First-principles data

amorphous InGaZnO4, Ga atom (bonded to 4 O; 3.12 Å from the defect) at an O vacancy holding one H (charge +1; as H on metal; the missing O was bonded to 1 In, 2 Ga and 1 Zn; nearest metals Ga at 1.8 Å, Zn at 2.1 Å, In at 2.3 Å, Ga at 2.3 Å and Ga at 3.4 Å) / r2SCAN (remark: such values missed their lab check; a learned potential made the glass) / quadrupole interaction constant C_Q of the ⁷¹Ga nucleus: 18.2 MHz / asymmetry η_Q of the quadrupole coupling tensor: 0.43